Crystal, Method, Remark, log10 of the backward rate constant in site⁻¹ s⁻¹ at 300 °C and unit coverages
decomposition of adsorbed MoCl3 to adsorbed MoCl2 and adsorbed Cl on the silicon-terminated (10-11) face of hexagonal MoSi2, harmonic transition-state theory on RPBE//rev-vdW-DF2, "a bond is so stretched that an adsorbate may be little more than its pieces; no saddle, as the path falls straight to the products", 5.8
Mo(C2H5)Cl3* + H* → MoCl3* + C2H6* on Mo(110), harmonic transition-state theory on rev-vdW-DF2, this method missed its lab check on barriers; further bonds break past the saddle, 12.3